First-principles data

| Crystal | Symmetry | Case | Method | Remark | E_vac − EF [eV] |
|---|---|---|---|---|---|
| Au2 La1 Ni1 | Cmcm | (001) surface, 11.2 Å slab | vdW-DF-C09 | - | 4.10 |
| Cu1 Fe1 Pd2 | I4/mmm | (100) surface, 7.8 Å slab | TASK | - | 4.05 |
| Al1 B1 In1 P3 | Imm2 | (010) surface, 5.5 Å slab | GGA-PBEsol | doubtful | 4.95 |
| Ir1 Mg6 Pd2 | P-3m1 | (10-10) surface, 7.9 Å slab | r²SCAN+SOC | - | 3.77 |
| IrNi | I41/amd | (001) surface, 5.6 Å film | GGA-PBEsol | - | 5.44 |
| RuRh8 | - | (100) film, about 8 Å thick ({110} on the underlying cubic axes), with Co for the outermost Rh | HSEsol | doubtful | 4.31 |
| Na1 Po1 Se2 | I41/amd | (101) surface, 10.7 Å slab | GGA-PBEsol | - | 3.90 |
| InAu2Sb | P-6m2 | (11-20) surface, 4.3 Å film | DFT-LDA | - | 4.57 |
| Ga2 Mg4 N1 | I41/amd | (110) surface, 6.0 Å slab | r²SCAN | - | 3.46 |
| Mo5 Ta6 W1 | Immm | (001) surface, 13.5 Å slab | GGA-PBEsol | - | 4.69 |
| Rh2CoAl | Fm-3m | (110) surface, 4.2 Å film | r²SCAN | - | 4.77 |
| Ti8Ir2Ga | C2/m | (110) surface, 4.1 Å film | r²SCAN | - | 3.44 |
| Au2 Ga2 Mg1 Sr1 | P-3m1 | (10-10) surface, 7.7 Å slab | DFT-LDA | - | 3.25 |
| YSi2 | - | (10-11) film, about 8 Å thick, with Ge for the outermost Si | N12 | - | 3.66 |
| Al1 Pd5 Zn4 | P4/mmm | (110) surface, 6.6 Å slab | r²SCAN+SOC | - | 4.75 |
| Ga2 Mn2 Si1 | - | (0001)-oriented film, thickness: approx. 10 Å, indexing: ordered cell, substitution: Pb for outermost Ga | GGA-PBEsol | - | 4.02 |